| Compound | Symmetry | Case | Functional | Calculated smallest direct gap [eV] | measured |
|---|---|---|---|---|---|
| ordered Cd0.5Zn0.5S0.75Se0.25 | Pm | - | HSE06@PBE | 1.757 | - |
| InGaO3 | R3c | biaxially strained by +2% in the (10-10) plane, cell otherwise fixed | HSE06@PBE | 3.005 | unstrained InGaO3 (β-Ga2O3 type, C2/m): band gap = 3.3 eV (approximate) |
| indium phosphate (InPO4) | Pnma | - | PBE0@PBE | 5.806 | - |
| MgGeO2 | Amm2 | - | rev-vdW-DF2 | 1.515 | - |